Within r²SCAN-D4//ωB97X-D3(BJ), the dissociation of SCl3 into SCl2 and Cl in the gas phase (remark: not checked against measurements) is found to have a bond dissociation energy D_0 of 1.17 eV.